C1 Eu2 O7 Si1 (P1̄, triclinic) by DFT-r2SCAN → mean Bader basin volume (Eu) 14.8 Å³, mean Bader basin volume (Si) 2.8 Å³, mean Bader basin volume (C) 2.7 Å³, mean Bader basin volume (O) 13.8 Å³
Au4 Ga1 Sr1 (Cmcm, orthorhombic) by DFT-r2SCAN → electrons per atom (filled shells, Au 5d) 9.7, band centre from the Fermi level (filled shells, Au 5d) -4.45 eV, electrons per atom (filled shells, Ga 4s) 1.5, band centre from the Fermi level (filled shells, Ga 4s) -6.59 eV, electrons per atom (filled shells, Ga 4p) 2.5, band centre from the Fermi level (filled shells, Ga 4p) -3.56 eV
Co1 In1 Y2 (P4/mmm, tetragonal) by DFT-r2SCAN → unscreened plasma energy of free electrons 3.91 eV, least unscreened plasma energy over polarisations 2.96 eV, lowest plasmon 12.53 eV, sunlight absorbed by an opaque piece 49 %, daylight through a 10 nm film 25 %, width of hyperbolic range 0.00 eV
Cr1 Mn2 Rh1 (P4/mmm, tetragonal) by DFT-r2SCAN → interband ε2 (3 eV) 17, interband ε2 (5 eV) 11
Al1 Au2 Ba1 (Pnma, orthorhombic) by DFT-r2SCAN → volume 25.0 Å³/atom
orthorhombic perovskite calcium hafnate by DFT-r2SCAN → gap slope with pressure 10.4 meV/GPa, theoretical gap slope with log volume -1.76 eV, theoretical least direct gap slope with log volume -1.76 eV, hydrostatic bulk modulus 170 GPa
Ni2Bi3 (R-3c) by DFT-r2SCAN → bulk modulus 83 GPa
PuBr2Cl2 (Cmmm) by r2SCAN+rVV10 → electrons per atom (filled shells, Pu 6d) 2.2, electrons per atom (filled shells, Pu 5f) 5.0, band centre from the valence band top (filled shells, Pu 5f) -1.13 eV, electrons per atom (filled shells, Br 4p) 5.1, band centre from the valence band top (filled shells, Br 4p) -1.87 eV, electrons per atom (filled shells, Cl 3p) 5.2
CsReO4 (Pnma) by DFT-r2SCAN → electron density of states mass 5.9 m_e, effective density of conduction states at 300 K 3.6e+20 per cm³, distance to the next conduction band 0.00 eV, hole mass 19 m_e, hole density of states mass 21 m_e, effective density of valence states at 300 K 2.4e+21 per cm³
Cd2 Cl7 Cs1 Rb2 (I4/mmm, tetragonal) by r2SCAN+rVV10 → mean Bader charge (Cs) 0.88 e, mean Bader charge (Rb) 0.88 e, mean Bader charge (Cd) 1.23 e, mean Bader charge (Cl) -0.73 e
Fe1 Pt9 Ti2 (P4/mmm, tetragonal) by DFT-r2SCAN → sizes of spin moments (with spin-orbit coupling, Fe) 3.63 μB
Sc4CoPt (C2/c) by DFT-r2SCAN → energy of formation -0.56 eV/atom
Cu2 Yb1 (Imma, orthorhombic) by DFT-r2SCAN → permittivity at 633 nm (ε1) -8.4, permittivity at 633 nm (ε2) 16
Cu2 Nb1 O24 P6 Ti3 (R3, rhombohedral) by r2SCAN+U shifted to the HSE06 gap → theoretical onset above band gap 0.01 eV, onset of direct absorption at 10 per μm 1.19 eV, efficiency of an ideal solar cell 0.5 μm thick by direct absorption 31.2 %
Fe1 K1 Rh1 Se3 (P1̄, triclinic) by r2SCAN shifted to the HSE06 gap → refractive index at 589 nm (at 47° from c) 3.06, refractive index at 589 nm (at 20° from b) 2.82, refractive index at 589 nm (at 21° from a) 3.55
F6 Re1 Sr1 (R3̄, rhombohedral) by r2SCAN shifted to the HSE06 gap → refractive index at long wavelengths 1.47, electronic permittivity 2.17, refractive index at 589 nm 1.48, birefringence at long wavelengths 0.012, birefringence at 589 nm 0.013, Abbe number 70